* Na5UO6 in C2/m: r²SCAN absolute local spin moment on O including SOC 0.09 μB, net spin moment μS from a spin-orbit calculation 0.61 μB per formula unit